Calculations on MnTi₃N (Pm3̄m) with r2SCAN yield a maximum local magnetic moment of 3.74 μ_B, a net magnetization of 0.42 T, a magnitude of the spin polarization at the Fermi level of 37 % and a magnetic energy difference ΔE = E_other − EFM (lowest-energy other order) of 80 meV per magnetic atom.